Relaxed structures from a DFT study of interstitial C near the interface of SiO2 on the polar faces of 4H-SiC (model 3)

They can include metastable forms and reference structures, such as a clean host or a free molecule. Learned potentials proposed many of the starting structures, and made any amorphous part.

A periodic cell (C92H8O62Si119), relaxed in r2SCAN:
281
Lattice="11.0972 0 0 -0.4268 11.089 0 -0.2774 0.1456 26.3739" pbc="T T T"
C 4.128 4.51 0.591
C 3.277 7.498 0.574
C 0.041 0.068 0.73
C 8.035 0.804 0.653
C 5.033 1.541 0.681
C 1.962 2.2 0.735
C 10.134 3.028 0.713
C 7.14 3.778 0.663
C 1.159 5.235 0.728
C 6.317 6.722 0.742
C 5.512 9.659 0.657
C 9.303 5.98 0.776
C 0.336 8.187 0.772
C 8.512 8.997 0.801
C 2.419 10.425 0.823
Si 3.719 2.767 1.22
Si 2.87 5.753 1.25
Si 9.775 1.279 1.257
Si 6.741 2.042 1.294
Si 0.73 3.513 1.321
Si 8.853 4.257 1.308
Si 5.855 4.995 1.289
Si 8.035 7.217 1.323
Si 5.017 7.955 1.282
Si 7.177 10.2 1.349
Si 4.192 10.9 1.262
Si -0.1 6.47 1.351
Si 2.031 8.672 1.355
Si 10.232 9.46 1.386
Si 1.628 0.56 1.601
C 9.733 1.292 3.183
C 6.73 2.036 3.184
C 3.725 2.776 3.151
C 0.751 3.515 3.216
C 8.859 4.251 3.203
C 5.864 4.994 3.18
C 2.889 5.744 3.163
C -0.092 6.473 3.236
C 8.024 7.228 3.209
C 5.015 7.955 3.179
C 2.042 8.68 3.242
C 7.169 10.181 3.219
C 4.172 10.905 3.178
C 10.179 9.439 3.263
C 1.618 0.561 3.391
Si 6.304 0.313 3.832
Si 8.442 2.524 3.824
Si 5.44 3.27 3.807
Si 2.463 4.017 3.817
Si 10.569 4.751 3.849
Si 7.58 5.489 3.824
Si 4.588 6.228 3.814
Si 6.735 8.448 3.821
Si 3.747 9.186 3.837
Si 3.347 1.063 3.871
Si 0.315 1.809 3.891
Si 1.615 6.957 3.856
Si 9.732 7.709 3.863
Si 0.768 9.904 3.921
Si 8.883 10.669 3.853
C 6.303 0.308 5.728
C 8.438 2.526 5.724
C 5.443 3.269 5.711
C 2.467 4.017 5.727
C 10.576 4.753 5.746
C 7.58 5.488 5.725
C 4.593 6.231 5.714
C 6.742 8.446 5.708
C 3.745 9.19 5.73
C 8.874 10.665 5.744
C 3.331 1.061 5.76
C 0.324 1.805 5.772
C 1.617 6.965 5.751
C 9.729 7.707 5.757
C 0.758 9.924 5.79
Si 6.725 2.035 6.342
Si 5.866 4.995 6.344
Si 5.04 7.96 6.322
Si 1.611 0.57 6.395
Si 9.717 1.3 6.372
Si 3.743 2.787 6.367
Si 0.761 3.528 6.38
Si 8.867 4.256 6.351
Si 2.894 5.737 6.37
Si -0.087 6.476 6.385
Si 8.017 7.213 6.354
Si 2.037 8.696 6.374
Si 10.146 9.432 6.395
Si 7.165 10.165 6.351
Si 4.172 10.907 6.372
C 9.719 1.295 8.248
C 6.72 2.03 8.227
C 8.873 4.259 8.235
C 5.859 4.992 8.239
C 8.023 7.212 8.24
C 5.059 7.966 8.192
C 2.028 8.705 8.249
C 7.168 10.158 8.239
C 1.601 0.571 8.289
C 3.731 2.785 8.254
C 0.766 3.527 8.271
C 2.898 5.754 8.283
C -0.079 6.482 8.283
C 10.146 9.435 8.283
C 4.159 10.903 8.257
Si 7.157 3.762 8.837
Si 6.317 6.72 8.849
Si 3.358 7.514 8.789
Si 10.988 0.07 8.925
Si 8.012 0.796 8.853
Si 5.002 1.543 8.871
Si 2.036 2.292 8.924
Si 10.148 3.014 8.873
Si 4.148 4.497 8.908
Si 1.193 5.245 8.925
Si 9.307 5.988 8.882
Si 0.332 8.215 8.93
Si 8.447 8.927 8.908
Si 5.459 9.682 8.862
Si 2.447 10.422 8.929
C 3.41 7.826 10.599
C 7.998 0.778 10.725
C 7.159 3.756 10.702
C 6.324 6.701 10.734
C 10.966 0.077 10.839
C 4.999 1.509 10.756
C 2.027 2.3 10.843
C 10.124 2.983 10.756
C 4.159 4.416 10.811
C 1.129 5.181 10.83
C 9.328 5.987 10.767
C 0.306 8.241 10.837
C 8.444 8.91 10.825
C 5.469 9.683 10.753
C 2.409 10.476 10.827
Si 6.718 2.02 11.284
Si 8.876 4.254 11.317
Si 5.87 4.975 11.321
Si 9.65 1.29 11.427
Si 0.694 3.472 11.444
C 2.692 7 11.445
Si 8.034 7.156 11.433
Si 5.107 7.961 11.359
Si 7.162 10.155 11.384
Si 4.149 10.879 11.393
Si 1.578 0.583 11.459
Si 3.766 2.71 11.489
Si -0.065 6.5 11.469
Si 2.002 8.74 11.524
Si 10.133 9.449 11.505
Si 2.803 5.298 11.732
C 6.711 1.993 13.094
C 8.905 4.254 13.142
C 5.851 4.97 13.135
C 4.997 7.861 13.238
C 1.58 0.587 13.349
C 9.591 1.29 13.349
C 0.694 3.493 13.338
C 7.126 10.105 13.258
C 4.183 10.873 13.281
C -0.063 6.489 13.379
C 8.018 7.106 13.362
C 3.785 2.74 13.489
C 2.07 8.758 13.486
C 10.14 9.459 13.476
C 2.853 5.548 13.646
Si 6.313 0.329 13.771
Si 6.724 8.345 13.838
Si 3.342 0.989 13.947
Si 0.206 1.774 13.873
Si 8.277 2.648 13.862
Si 5.643 3.281 13.907
Si 10.513 4.761 13.901
Si 7.532 5.259 13.891
Si 4.638 6.111 13.898
Si 1.643 6.991 14.044
Si 9.709 7.683 14.015
Si 3.838 9.16 13.97
Si 8.762 10.652 14
Si 0.783 9.993 14.101
Si 2.367 3.824 14.171
C 7.163 3.718 15.118
O 6.433 0.557 15.389
O 0.015 1.809 15.485
O 10.232 4.839 15.535
O 4.958 5.98 15.497
H 9.691 7.648 15.497
O 6.697 8.268 15.464
O 3.374 0.804 15.573
O 4.223 9.124 15.602
O 8.444 10.679 15.635
O 1.69 7.194 15.696
O 2.005 3.509 15.776
O 0.946 10.222 15.755
H 7.176 3.711 16.203
Si 5.549 8.752 16.502
Si 7.1 11.111 16.453
Si 2.354 0.12 16.627
Si 0.92 2.555 16.589
Si 10.511 4.856 17.127
Si 4.745 6.066 17.087
Si 1.854 6.726 17.234
O 6.294 9.962 17.285
O 1.613 1.355 17.401
O 3.2 5.878 17.44
O 7.902 1.212 17.462
O -0.102 3.365 17.545
O 5.229 7.552 17.539
O 0.645 5.763 17.562
O 5.528 4.876 17.826
O 2.729 10.497 17.822
O 9.326 5.515 18.018
O 1.823 7.821 18.425
Si 7.607 1.666 18.963
O 7.046 3.179 19.026
Si 5.732 4.099 19.225
Si 9.627 6.266 19.45
O 10.508 7.644 19.433
Si 2.591 10.515 19.436
O 4.473 3.164 19.63
O 6.539 0.674 19.691
Si 0.915 8.203 19.724
O 9.005 1.606 19.78
O 1.167 9.812 19.846
O 3.846 9.605 19.928
O 8.177 6.663 20.021
O 3.076 0.925 20.065
O 10.423 5.161 20.35
O 5.982 5.204 20.376
O 5.888 7.862 20.52
Si 3.855 2.169 20.764
Si 6.776 6.545 20.805
Si 4.788 8.926 21.051
O 1.361 7.606 21.174
Si 6.29 0.593 21.305
Si 9.061 1.692 21.387
O 5.037 1.536 21.678
O 2.928 3.038 21.756
O 9.414 3.19 21.835
Si 10.364 4.492 21.819
O 5.594 10.152 21.762
O 10.141 0.664 21.995
O 7.615 1.23 21.984
O 2.805 5.69 22.093
O 3.821 8.12 22.055
Si 2.474 7.266 22.3
O 0.702 4.134 22.442
O 7.116 6.392 22.384
Si 2.304 4.245 22.624
O 9.662 5.575 22.771
O 8.744 9.645 23.244
Si 8.275 6.004 23.432
Si 9.508 11.064 23.435
O 2.015 7.596 23.857
O -0.119 11.025 24.103
O 2.719 4.186 24.206
O 8.68 7.289 24.308
Si 8.063 8.75 24.41
O 9.038 0.844 24.452
O 7.8 4.911 24.494
O 6.457 8.624 24.509
O 7.14 2.439 24.649
O 5.296 4.158 24.593
O 5.969 11.111 24.648
O 4.083 6.417 24.745
O 3.964 9.122 24.671
Si 3.172 7.742 25.041
Si 3.928 4.834 25.097
Si 7.599 1.003 25.174
Si 6.771 3.889 25.185
Si 5.39 9.684 25.176
Si 0.828 0.405 25.549
O 1.367 1.98 25.687
O 8.544 9.455 25.776
O 1.752 10.561 25.772
H 4.763 1.673 25.956
H 9.89 3.2 25.988
H 0.828 5.375 26.003
H 6.057 6.864 26.02
H 0.058 8.342 26.048
H 9.064 6.136 26.061

A periodic cell (C92H8O62Si119), relaxed in r2SCAN:
281
Lattice="11.0972 0 0 -0.4268 11.089 0 -0.2774 0.1456 26.3739" pbc="T T T"
C 8.046 0.793 0.646
C 4.14 4.501 0.577
C 3.288 7.489 0.564
C 5.524 9.65 0.645
C 0.05 0.058 0.72
C 5.046 1.53 0.664
C 1.971 2.191 0.715
C 10.139 3.014 0.701
C 7.15 3.765 0.653
C 1.167 5.225 0.71
C 6.328 6.71 0.726
C 9.312 5.965 0.763
C 0.344 8.177 0.757
C 8.52 8.988 0.79
C 2.429 10.417 0.81
Si 3.732 2.754 1.198
Si 2.878 5.741 1.232
Si 4.204 10.891 1.248
Si 9.784 1.267 1.252
Si 6.752 2.03 1.286
Si 0.735 3.501 1.301
Si 8.862 4.244 1.3
Si 5.867 4.983 1.275
Si -0.093 6.459 1.335
Si 8.046 7.204 1.309
Si 5.03 7.945 1.265
Si 2.04 8.664 1.339
Si 7.187 10.191 1.341
Si 10.238 9.449 1.374
Si 1.639 0.554 1.587
C 3.739 2.759 3.128
C 2.897 5.728 3.141
C 9.742 1.28 3.181
C 6.741 2.024 3.178
C 0.753 3.501 3.194
C 8.869 4.238 3.197
C 5.878 4.979 3.163
C -0.087 6.461 3.219
C 8.036 7.215 3.196
C 5.03 7.945 3.158
C 2.049 8.673 3.224
C 10.182 9.428 3.249
C 7.18 10.172 3.211
C 4.184 10.896 3.163
C 1.626 0.556 3.376
Si 6.314 0.301 3.826
Si 8.452 2.512 3.822
Si 5.449 3.257 3.795
Si 2.467 3.988 3.78
Si 10.58 4.74 3.842
Si 7.592 5.478 3.815
Si 4.603 6.215 3.783
Si 1.62 6.946 3.827
Si 6.753 8.438 3.803
Si 3.76 9.176 3.811
Si 3.357 1.05 3.858
Si 0.322 1.8 3.887
Si 9.743 7.698 3.857
Si 0.768 9.901 3.897
Si 8.893 10.656 3.854
C 6.314 0.296 5.725
C 8.449 2.515 5.726
C 5.452 3.256 5.702
C 2.467 3.97 5.67
C 10.588 4.745 5.743
C 7.593 5.478 5.718
C 4.61 6.216 5.673
C 1.625 6.952 5.715
C 6.769 8.438 5.685
C 3.763 9.18 5.699
C 3.341 1.042 5.752
C 0.33 1.796 5.774
C 9.742 7.695 5.755
C 0.751 9.926 5.758
C 8.884 10.651 5.752
Si 6.734 2.025 6.341
Si 5.878 4.985 6.33
Si 2.899 5.682 6.265
Si 5.071 7.948 6.27
Si 2.034 8.704 6.301
Si 1.617 0.559 6.391
Si 9.725 1.287 6.379
Si 3.75 2.77 6.353
Si 0.771 3.519 6.384
Si 8.879 4.247 6.352
Si -0.072 6.468 6.386
Si 8.03 7.202 6.354
Si 10.159 9.415 6.41
Si 7.175 10.152 6.355
Si 4.184 10.893 6.364
C 2.91 5.65 8.113
C 5.094 7.952 8.14
C 2.027 8.749 8.148
C 6.726 2.021 8.23
C 3.739 2.766 8.248
C 8.883 4.252 8.24
C 5.872 4.985 8.23
C 8.03 7.201 8.247
C 1.61 0.558 8.297
C 9.726 1.282 8.26
C 0.78 3.535 8.284
C -0.062 6.479 8.289
C 10.176 9.405 8.31
C 7.17 10.139 8.252
C 4.173 10.889 8.259
Si 3.356 7.446 8.451
Si 7.163 3.755 8.837
Si 8.014 0.782 8.86
Si 5.006 1.533 8.871
Si 2.037 2.287 8.922
Si 10.163 3.01 8.878
Si 4.156 4.489 8.872
Si 1.236 5.29 8.947
Si 9.32 5.983 8.886
Si 6.317 6.713 8.852
Si 8.464 8.915 8.918
Si 5.452 9.651 8.869
Si 2.463 10.399 8.902
Si 10.566 11.137 8.932
Si 0.412 8.174 8.977
C 2.693 7.263 10.017
C 7.98 0.762 10.738
C 7.138 3.756 10.707
C 6.282 6.717 10.749
C 4.972 1.524 10.764
C 2.026 2.27 10.844
C 10.125 2.985 10.765
C 4.101 4.505 10.803
C 9.301 5.984 10.778
C 8.429 8.904 10.843
C 5.41 9.628 10.772
C 2.428 10.363 10.832
C 10.961 0.06 10.853
C 1.148 5.202 10.87
C 0.295 8.224 10.92
Si 6.702 2.017 11.29
Si 8.862 4.246 11.323
Si 5.843 4.985 11.32
C 3.24 7.412 11.266
Si 9.644 1.287 11.433
Si 0.709 3.485 11.45
Si 8.002 7.16 11.449
Si 7.129 10.131 11.398
Si 4.143 10.875 11.406
Si 1.582 0.543 11.459
Si 3.736 2.769 11.484
Si -0.104 6.475 11.495
Si 5.041 7.923 11.491
Si 10.107 9.444 11.546
Si 2.793 5.61 11.662
Si 1.938 8.731 11.674
C 6.695 1.998 13.102
C 5.832 4.987 13.142
C 8.89 4.257 13.151
C 0.689 3.503 13.34
C 7.115 10.113 13.28
C 4.166 10.876 13.299
C 1.577 0.578 13.351
C 9.588 1.301 13.361
C -0.079 6.488 13.418
C 8.006 7.112 13.387
C 5.035 7.888 13.359
C 3.768 2.769 13.484
C 10.117 9.468 13.519
C 2.844 5.634 13.591
C 2.037 8.749 13.576
Si 6.299 0.337 13.788
Si 3.331 1.011 13.948
Si 0.21 1.785 13.873
Si 8.264 2.654 13.87
Si 5.627 3.296 13.909
Si 10.498 4.758 13.917
Si 7.517 5.264 13.9
Si 4.633 6.135 13.935
Si 6.739 8.363 13.907
Si 9.692 7.684 14.046
Si 3.844 9.17 14.039
Si 8.747 10.673 14.022
Si 2.361 3.877 14.132
Si 1.615 6.988 14.124
Si 0.752 10.01 14.153
C 7.146 3.725 15.124
O 6.407 0.561 15.406
O 0.053 1.819 15.488
O 4.915 5.951 15.536
H 9.673 7.646 15.529
O 6.735 8.293 15.537
O 3.37 0.824 15.574
O 10.219 4.843 15.552
O 4.229 9.154 15.666
O 8.426 10.715 15.656
O 2.002 3.586 15.754
O 1.695 7.175 15.762
O 0.926 10.266 15.795
H 7.154 3.719 16.209
Si 7.08 11.139 16.477
Si 2.354 0.164 16.647
Si 0.943 2.605 16.578
Si 5.563 8.768 16.554
Si 10.498 4.864 17.143
Si 4.741 6.064 17.128
Si 1.853 6.713 17.302
O 6.29 9.992 17.331
O 1.656 1.428 17.409
O 7.871 1.256 17.469
O -0.102 3.375 17.543
O 3.204 5.877 17.521
O 0.631 5.762 17.608
O 5.233 7.552 17.568
O 2.708 10.52 17.841
O 5.541 4.879 17.853
O 9.308 5.526 18.025
O 1.814 7.823 18.474
Si 7.598 1.681 18.983
O 7.053 3.198 19.081
Si 5.729 4.107 19.257
Si 9.612 6.271 19.461
O 10.486 7.655 19.452
Si 2.578 10.522 19.454
O 4.47 3.164 19.641
O 6.528 0.686 19.703
O 9.004 1.597 19.782
Si 0.89 8.216 19.757
O 3.836 9.61 19.931
O 1.152 9.825 19.869
O 8.16 6.658 20.033
O 3.071 0.928 20.09
O 10.416 5.162 20.348
O 5.955 5.216 20.409
O 5.88 7.874 20.531
Si 3.853 2.174 20.779
Si 6.762 6.554 20.823
Si 4.774 8.933 21.058
O 1.326 7.619 21.208
Si 6.284 0.6 21.317
Si 9.063 1.686 21.389
O 5.037 1.55 21.695
O 2.921 3.044 21.762
O 9.414 3.186 21.834
Si 10.358 4.491 21.817
O 5.577 10.16 21.77
O 10.147 0.658 21.989
O 7.619 1.223 21.991
O 2.79 5.696 22.088
O 3.802 8.125 22.053
Si 2.458 7.27 22.31
O 0.694 4.137 22.446
O 7.109 6.408 22.401
Si 2.296 4.251 22.626
O 9.653 5.578 22.761
O 8.75 9.636 23.232
Si 8.274 6.006 23.435
Si 9.517 11.053 23.427
O 2.013 7.591 23.871
O -0.111 11.008 24.092
O 2.719 4.191 24.204
O 8.689 7.284 24.314
O 9.05 0.835 24.445
Si 8.069 8.745 24.401
O 7.803 4.904 24.489
O 6.462 8.616 24.494
O 7.153 2.429 24.639
O 5.303 4.146 24.581
O 5.98 11.104 24.638
O 4.096 6.413 24.732
O 3.971 9.117 24.663
Si 3.183 7.736 25.038
Si 3.938 4.83 25.087
Si 7.611 0.994 25.167
Si 6.777 3.877 25.177
Si 5.4 9.678 25.164
Si 0.835 0.395 25.537
O 1.371 1.972 25.669
O 8.543 9.457 25.765
O 1.762 10.556 25.759
H 4.785 1.659 25.939
H 9.885 3.181 25.976
H 0.834 5.365 25.985
H 9.071 6.116 26.049
H 6.071 6.851 26.005
H 0.063 8.332 26.033

A periodic cell (C92H8O62Si119), relaxed in r2SCAN:
281
Lattice="11.0972 0 0 -0.4268 11.089 0 -0.2774 0.1456 26.3739" pbc="T T T"
C 8.046 0.793 0.646
C 4.14 4.501 0.577
C 3.288 7.489 0.564
C 5.524 9.65 0.645
C 0.05 0.058 0.72
C 5.047 1.53 0.664
C 1.972 2.191 0.715
C 10.139 3.014 0.701
C 7.15 3.765 0.654
C 1.167 5.225 0.71
C 6.329 6.71 0.726
C 9.312 5.965 0.763
C 0.344 8.177 0.757
C 8.52 8.988 0.79
C 2.429 10.417 0.81
Si 3.732 2.754 1.198
Si 2.878 5.741 1.232
Si 4.204 10.891 1.248
Si 9.784 1.267 1.252
Si 6.752 2.03 1.286
Si 0.735 3.502 1.301
Si 8.862 4.244 1.3
Si 5.867 4.983 1.275
Si -0.093 6.459 1.335
Si 8.046 7.205 1.309
Si 5.03 7.945 1.265
Si 2.04 8.664 1.339
Si 7.188 10.191 1.341
Si 10.239 9.449 1.374
Si 1.639 0.554 1.587
C 3.739 2.759 3.128
C 2.898 5.729 3.141
C 9.742 1.28 3.181
C 6.741 2.025 3.178
C 0.753 3.501 3.194
C 8.869 4.238 3.197
C 5.878 4.979 3.163
C -0.086 6.461 3.219
C 8.037 7.215 3.196
C 5.03 7.945 3.158
C 2.049 8.674 3.224
C 10.182 9.428 3.249
C 7.18 10.172 3.211
C 4.185 10.896 3.163
C 1.627 0.556 3.376
Si 6.314 0.301 3.826
Si 8.452 2.512 3.822
Si 5.449 3.257 3.795
Si 2.467 3.988 3.78
Si 10.58 4.74 3.842
Si 7.592 5.478 3.815
Si 4.603 6.215 3.783
Si 1.62 6.946 3.827
Si 6.753 8.438 3.803
Si 3.761 9.177 3.811
Si 3.357 1.05 3.858
Si 0.322 1.8 3.887
Si 9.743 7.698 3.857
Si 0.768 9.901 3.897
Si 8.893 10.657 3.854
C 6.314 0.296 5.725
C 8.449 2.515 5.726
C 5.452 3.256 5.702
C 2.468 3.97 5.67
C 10.588 4.745 5.743
C 7.593 5.478 5.718
C 4.611 6.216 5.673
C 1.625 6.952 5.715
C 6.769 8.438 5.685
C 3.763 9.18 5.699
C 3.341 1.042 5.752
C 0.33 1.796 5.774
C 9.742 7.695 5.755
C 0.751 9.926 5.758
C 8.885 10.651 5.753
Si 6.735 2.025 6.341
Si 5.878 4.985 6.33
Si 2.899 5.682 6.265
Si 5.072 7.949 6.27
Si 2.034 8.704 6.301
Si 1.618 0.559 6.391
Si 9.726 1.287 6.379
Si 3.75 2.77 6.353
Si 0.771 3.519 6.384
Si 8.879 4.247 6.352
Si -0.071 6.468 6.386
Si 8.031 7.202 6.354
Si 10.159 9.415 6.41
Si 7.175 10.152 6.355
Si 4.184 10.893 6.364
C 2.91 5.649 8.113
C 5.094 7.952 8.14
C 2.027 8.749 8.148
C 6.726 2.021 8.23
C 3.739 2.766 8.248
C 8.883 4.252 8.24
C 5.872 4.985 8.23
C 8.03 7.202 8.248
C 1.61 0.558 8.297
C 9.726 1.282 8.26
C 0.78 3.535 8.284
C -0.062 6.479 8.289
C 10.176 9.405 8.31
C 7.17 10.139 8.252
C 4.174 10.889 8.259
Si 3.356 7.446 8.451
Si 7.164 3.755 8.837
Si 8.014 0.782 8.86
Si 5.007 1.533 8.871
Si 2.037 2.287 8.922
Si 10.163 3.01 8.878
Si 4.156 4.489 8.872
Si 1.236 5.29 8.946
Si 9.32 5.984 8.886
Si 6.317 6.713 8.852
Si 8.464 8.915 8.919
Si 5.452 9.651 8.869
Si 2.463 10.399 8.902
Si 10.566 11.137 8.932
Si 0.412 8.174 8.977
C 2.692 7.263 10.017
C 7.98 0.762 10.738
C 7.139 3.756 10.707
C 6.282 6.717 10.749
C 4.972 1.524 10.764
C 2.026 2.27 10.844
C 10.125 2.985 10.765
C 4.101 4.505 10.803
C 9.301 5.984 10.778
C 8.429 8.904 10.843
C 5.41 9.628 10.772
C 2.428 10.363 10.832
C 10.961 0.06 10.853
C 1.148 5.202 10.87
C 0.295 8.224 10.921
Si 6.702 2.017 11.29
Si 8.862 4.246 11.323
Si 5.843 4.985 11.32
C 3.24 7.413 11.266
Si 9.644 1.287 11.433
Si 0.709 3.485 11.45
Si 8.002 7.16 11.449
Si 7.129 10.131 11.398
Si 4.143 10.875 11.406
Si 1.582 0.543 11.459
Si 3.736 2.769 11.484
Si -0.104 6.475 11.495
Si 5.041 7.923 11.49
Si 10.107 9.444 11.546
Si 2.793 5.61 11.662
Si 1.938 8.731 11.674
C 6.695 1.998 13.102
C 5.832 4.987 13.142
C 8.89 4.257 13.151
C 0.689 3.503 13.34
C 7.115 10.114 13.28
C 4.166 10.876 13.299
C 1.577 0.578 13.352
C 9.588 1.302 13.361
C -0.079 6.488 13.418
C 8.006 7.112 13.387
C 5.035 7.888 13.359
C 3.768 2.769 13.485
C 10.117 9.468 13.519
C 2.844 5.634 13.591
C 2.037 8.75 13.577
Si 6.299 0.337 13.788
Si 3.331 1.011 13.948
Si 0.21 1.785 13.873
Si 8.264 2.654 13.87
Si 5.627 3.296 13.909
Si 10.498 4.758 13.917
Si 7.517 5.264 13.9
Si 4.633 6.135 13.935
Si 6.739 8.363 13.907
Si 9.692 7.684 14.046
Si 3.844 9.17 14.039
Si 8.747 10.673 14.022
Si 2.361 3.877 14.132
Si 1.615 6.988 14.124
Si 0.752 10.01 14.153
C 7.146 3.725 15.124
O 6.407 0.561 15.406
O 0.053 1.819 15.488
O 4.915 5.951 15.536
H 9.673 7.646 15.529
O 6.734 8.293 15.536
O 3.37 0.824 15.574
O 10.219 4.843 15.552
O 4.229 9.153 15.666
O 8.426 10.715 15.656
O 2.002 3.586 15.754
O 1.694 7.174 15.762
O 0.926 10.267 15.795
H 7.154 3.719 16.209
Si 7.08 11.139 16.477
Si 2.354 0.164 16.648
Si 0.943 2.605 16.578
Si 5.563 8.768 16.554
Si 10.497 4.864 17.143
Si 4.741 6.064 17.128
Si 1.853 6.713 17.303
O 6.29 9.992 17.331
O 1.656 1.429 17.409
O 7.87 1.256 17.469
O -0.102 3.375 17.543
O 3.203 5.877 17.521
O 0.631 5.761 17.608
O 5.233 7.552 17.568
O 2.707 10.52 17.841
O 5.541 4.878 17.853
O 9.308 5.526 18.025
O 1.814 7.823 18.474
Si 7.598 1.681 18.983
O 7.053 3.198 19.082
Si 5.728 4.107 19.258
Si 9.612 6.271 19.461
O 10.486 7.655 19.452
Si 2.577 10.522 19.454
O 4.469 3.164 19.641
O 6.527 0.686 19.703
O 9.003 1.596 19.782
Si 0.889 8.216 19.757
O 3.835 9.61 19.931
O 1.152 9.825 19.869
O 8.16 6.657 20.033
O 3.07 0.928 20.09
O 10.416 5.161 20.348
O 5.954 5.216 20.409
O 5.88 7.873 20.532
Si 3.853 2.174 20.779
Si 6.761 6.553 20.823
Si 4.774 8.933 21.058
O 1.325 7.619 21.208
Si 6.284 0.6 21.317
Si 9.063 1.686 21.389
O 5.037 1.55 21.695
O 2.921 3.044 21.762
O 9.414 3.186 21.834
Si 10.358 4.491 21.817
O 5.576 10.16 21.771
O 10.147 0.658 21.989
O 7.619 1.223 21.991
O 2.789 5.696 22.089
O 3.801 8.125 22.054
Si 2.458 7.27 22.31
O 0.694 4.137 22.447
O 7.108 6.408 22.401
Si 2.296 4.251 22.626
O 9.653 5.578 22.761
O 8.75 9.636 23.232
Si 8.274 6.006 23.435
Si 9.517 11.053 23.427
O 2.013 7.591 23.871
O -0.111 11.009 24.092
O 2.719 4.191 24.204
O 8.689 7.284 24.314
O 9.05 0.836 24.445
Si 8.069 8.745 24.401
O 7.804 4.904 24.49
O 6.462 8.616 24.494
O 7.153 2.429 24.639
O 5.303 4.146 24.581
O 5.98 11.104 24.638
O 4.096 6.413 24.732
O 3.972 9.117 24.663
Si 3.184 7.736 25.038
Si 3.938 4.831 25.087
Si 7.611 0.994 25.167
Si 6.777 3.877 25.177
Si 5.4 9.678 25.164
Si 0.835 0.395 25.537
O 1.372 1.972 25.669
O 8.543 9.457 25.765
O 1.762 10.556 25.759
H 4.785 1.659 25.939
H 9.886 3.182 25.976
H 0.834 5.365 25.985
H 9.071 6.116 26.049
H 6.071 6.851 26.005
H 0.063 8.332 26.033
